crystal  theory  remark  result
In0.5Al0.5As/In0.375Al0.625As0.875Sb0.125 on InAs(001)  HSE06 with spin–orbit coupling  -  CBO (In0.375Al0.625As0.875Sb0.125 relative to In0.5Al0.5As) 0.133 eV; VBO (In0.5Al0.5As relative to In0.375Al0.625As0.875Sb0.125) -0.127 eV; calculated energy gap of In0.5Al0.5As 1.03 eV; calculated energy gap of In0.375Al0.625As0.875Sb0.125 1.03 eV
4H SiC(11-20) contacted by Zr(10-10) (P6_3/mmc)  r2SCAN+rVV10 with HSE06 band edges  this method failed a lab check: a barrier's change between two metals on one substrate  n-type SBH 1.55 eV; p-type SBH 1.59 eV